Simulation summary

Crystal	Space group	System	Method	Remark	Result
triclinic Sc₅O₂	P1̄	neutral missing Sc atom (v(Sc)) (site 3 of 3), cell size N_atoms = 28	LDA	-	electronic DOS in a window of about ±0.4 eV centered on the Fermi energy 1.080 states/eV per atom
trigonal ordered ZrSnS₀.₅Se₃.₅	P3m1	-	rev-vdW-DF2	-	bulk modulus B0 33 GPa
trigonal In₃Pt₂RhLa₃	P31m	neutral missing In atom (v(In)), 27-atom simulation cell, with respect to the elemental phases	vdW-DF2	doubtful: it includes the strain energy of another functional's geometry	ΔEf 0.85 eV
tetragonal vanadium(III) oxyfluoride (VOF)	P4₁2₁2	(001) surface plane, 9.1 Å thick layer	PBEsol+DMFT	-	largest local d moment surviving at long times in the paramagnet 1.969 μ_B; largest instantaneous d-electron local moment 2.156 μ_B
rhombohedral Al₄Pt₂Ru	R3̄m	Ag dopant on a Pt site (Ag(Pt)), 1/8 substitution	r²SCAN+rVV10	-	substitution energy E_sub 2.35 eV
hexagonal AlAgZr	P6₃/mmc	Hg dopant on an Al site (Hg(Al)), 1/12 substitution	r²SCAN	-	substitution energy E_sub 0.58 eV
Rh3Al4	R-3m	-	r²SCAN+D3(BJ)-ATM	-	electronic DOS in a window of about ±0.2 eV centered on the Fermi energy 0.449 states/eV per atom
monoclinic barium thiosilicate (Ba₂SiS₄)	P2₁/m	Ga dopant on a Si site (Ga(Si)), 1/4 substitution	GGA-PBEsol	doubtful	net μ_spin per cell 0.182 μ_B; largest single-site spin moment (m_max) 0.024 μ_B
alpha-Sn	Fd-3m	Nb substituting for Sn, 1 in 32	r²SCAN+SOC	-	electronic DOS in a window of about ±0.4 eV centered on the Fermi energy 0.232 states/eV per atom
WO2Cl2	Cc	sheet, 2 layers	LDA	-	ionisation energy 7.89 eV
YNi2Zn3	P6/mmm	neutral Zn-on-Y antisite, 36-atom cell, from the pure elements	HSE	doubtful: it includes the strain energy of another functional's geometry	ΔEf 2.53 eV
rhombohedral BiInCs₂I₆	R3̄	(101̄0) surface plane, 7.7 Å thick layer	GGA-PBEsol	-	ionisation energy 5.41 eV
rhombohedral Au₆BaSi₈	R3̄	Ga dopant on a Si site (Ga(Si)) (6-fold site), 1/16 substitution	rev-vdW-DF2	doubtful: it includes the strain energy of another functional's geometry	substitution energy E_sub 0.10 eV
rhombohedral TiHf₆C₄N₃	R3m	H dopant on a N site (H(N)) (site 3 of 3), 1/12 substitution	GGA-PBEsol	-	electronic DOS in a window of about ±0.4 eV centered on the Fermi energy 0.235 states/eV per atom
Ag6SnSb	P4/mmm	In substituting for Sn, 1 in 4	r²SCAN+SOC	doubtful: it includes the strain energy of another functional's geometry	substitution energy E_sub -0.27 eV
monoclinic AgScP₂O₇	C2	Si dopant on a P site (Si(P)), 1/6 substitution	PET-OMat-S (machine-learned potential)	-	substitution energy E_sub -0.15 eV
orthorhombic Ti₂WHfO₈	Cmmm	-	LAK	-	electronic DOS in a window of about ±0.4 eV centered on the Fermi energy 0.544 states/eV per atom
tetragonal AlIr₂Ta₂Sb	I4̄2d	(110) surface plane, 4.3 Å thick layer	HSE	doubtful: it includes the strain energy of another functional's geometry	surface formation energy 2.32 J/m2
vacancy-ordered double perovskite Cs2SnBr6	Fm-3m	-	r²SCAN	-	atomic volume 36.7 Å3/atom
CsCeS2	R-3m	(11-20) surface, 4.2 Å film	r²SCAN	-	magnetic moment per atom 0.25 μB per atom
low-pressure magnesium boron nitride	-	-	GW (G0W0 from r²SCAN)	-	theoretical largest Eg near the Fermi energy 2.823 eV; theoretical highest occupied to lowest unoccupied eigenvalue gap 2.823 eV
orthorhombic ordered Cd₀.₂Hg₀.₆Zn₀.₂Se	Imm2	(100) surface plane, 8.5 Å thick layer	HISS	doubtful: it includes the strain energy of another functional's geometry	surface formation energy 0.25 J/m2
HgZn4S2Te3	R3m	neutral Te-on-Hg antisite, 40-atom cell	HISS	-	theoretical largest Eg near the Fermi energy 0.702 eV; theoretical highest occupied to lowest unoccupied eigenvalue gap 0.702 eV; net μ_spin per cell 2 μ_B; largest single-site spin moment (m_max) 0.600 μ_B
C15 Cr₂Nb	Fd3̄m	Mg dopant on a Nb site (Mg(Nb)), 1/8 substitution	MS1	-	electronic DOS in a window of about ±0.4 eV centered on the Fermi energy 0.765 states/eV per atom